First-principles data

* Ni3P2 [C2/m]: r²SCAN nickel 3d occupation number per atom 8.8, centroid of the occupied Ni 3d PDOS (EF = 0) -2.64 eV, phosphorus 3p occupation number per atom 3.7, centroid of the occupied P 3p PDOS (EF = 0) -5.60 eV
* Ca2CuIn [P4/mmm]: r²SCAN average volume per atom 25 Å³ per atom
* CuHfPd2 [P4/mmm]: r²SCAN interband part of Im ε(ω) at a photon energy of 3 eV 11, interband part of Im ε(ω) at a photon energy of 5 eV 13
* Mg4Zn3 [R-3]: r²SCAN closest Mg–Zn contact distance 2.80 Å, smallest magnesium–magnesium separation d_min 2.88 Å